DFT results

Compound, System, Functional, Remark, C_Q (e²qQ/h) of ⁶⁷Zn [MHz]
low-density amorphous InGaZnO4 (4.75 g/cm³), "Zn atom (bonded to 4 O at 1.97 to 2.02 Å), pristine structure from quench run 3", r2SCAN with semicore states, such values missed their lab check; a learned potential made the glass, 12.0